Calculated properties

one-shot HSE06 on r2SCAN+rVV10 orbitals and geometries predicts that a free-standing (001) film of 6 cation layers cut from antipolar orthorhombic (Pbca) HfO2 (indexed on a 10.0 × 5.2 × 5.0 Å cell, bare) (remark: this method missed its lab check; the k-mesh can miss a band edge) has an average bulk-referenced IP of the two surfaces of 8.64 eV.